First-principles data

Crystal; Symmetry; Theory; Result
rhombohedral Zn₂Cu₂PdTi₂; R-3m; r2SCAN; "plasma energy 3.15 eV; Fermi-surface rms average of vF 4.19 ×10⁵ m/s; λ × ρ0 21.8 ×10⁻¹⁶ Ω m²; ωp,min 3.14 eV; maximum plasma frequency 3.17 eV; ρλ product along the best axis 21.1 ×10⁻¹⁶ Ω m²"
orthorhombic U₃CeO₈; Cmmm; r2SCAN+U; volume per atom 13.7 A^3/atom